First-principles data

1. polar o-phase (Pca21) Hf₀.₅Zr₀.₅O₂ (111) layer between two grounded Pt (111) contacts, 6 cation planes thick, ordered alloy, fcc Pt strained to fit the film, abrupt single-domain model, polarization counted from cubic fluorite, with W in place of all the outermost cations and 1 O added for each outermost cation at its top interface: TASK on r2SCAN+rVV10 geometries (remark: not checked against measurements; an electrode reconstructed; sensitive to spin; such voltages were far off in lab checks, mostly with the wrong sign) built-in potential at zero displacement field (top minus bottom electron barrier) -0.38 V
2. ferroelectric o-phase (Pca21) Hf₀.₅Zr₀.₅O₂ (001) layer between two grounded Ti-terminated TiN (111) contacts, 8 cation planes thick, ordered alloy, rock-salt TiN strained to fit the film, single domain, polarization counted from cubic fluorite, with Ga in place of all the outermost cations and 1/2 O removed for each outermost cation at its top interface: r2SCAN+rVV10 (remark: not checked against measurements; an interface reacted; such voltages were far off in lab checks, mostly with the wrong sign) built-in potential at zero displacement field (top minus bottom electron barrier) 1.37 V
3. short-circuited W(110)/Pca2_1-Hf₀.₅Zr₀.₅O₂(001)/W(110) heterostructure, 8 cation planes thick, ordered alloy, bcc W strained to fit the film, abrupt single-domain model, polarization counted from cubic fluorite, with W in place of all the outermost cations and 1 O added for each outermost cation at its top interface: TASK on r2SCAN+rVV10 geometries (remark: not checked against measurements; such voltages were far off in lab checks, mostly with the wrong sign) built-in potential at zero displacement field (top minus bottom electron barrier) 0.33 V